Ge2SiN4 [I-42d], -3.6% biaxial strain in the (001) plane by DFT-PBEsol → calculated band gap 2.88 eV
B$_2$O$_6$ScY [R$\bar{3}$] by HSE03 → calculated band gap 6.29 eV
ordered Ba$_{0.5}$Sr$_{0.5}$ZrO$_3$ [P4/mmm], -0.75% isotropic strain within the (001) plane by PBE0@PBE → calculated band gap 5.77 eV
tin dioxide (SnO$_2$) [C222$_1$] by HSEsol → calculated band gap 3.65 eV [measured: SnO2 (P42/mnm): band gap 3.5 eV (approximate)]